HSE (25% exact exchange, 33% in cubic BN) defect energies in mass action gives a crystal of BAs grown at anion share 0 and a temperature of 900 °C, with beryllium doping of 10^18.78 per cm³ (remark: an upper limit) a log₁₀ of the charge carried by compensating defects in e per cm³ of 12.